compound; space group; case; functional; calculated minimum vertical band gap [eV]
Ga₂AlAs₃; #156; -; HSE06; 1.497
SrCaZr2O6; I-42m; -; HSE06@PBE; 5.727
Sr₂HfPbO₆; #225; under an applied pressure of 3 GPa; HSE06@PBE; 4.538
RbAu₃PI; #156; -; HSE06; 1.075